| Crystal | Case | Theory | Remark | Shortest Si(adsorbate)-W(surface) bond length [Å] | Shortest H(adsorbate)-W(surface) bond length [Å] | Largest Δd(Si-Si) on adsorption [Å] | Largest change in silicon-hydrogen bond length on adsorption [Å] |
|---|---|---|---|---|---|---|---|
| Si₂H₆ adsorbate on the clean (110) surface of tungsten | coverage 0.88 per nm², intact | r²SCAN+rVV10 | partly dissociated, with a bond stretched by over 18%; at best metastable, as a reacted form is lower in r2SCAN+rVV10 | 2.47 | 1.81 | 0.565 | 0.284 |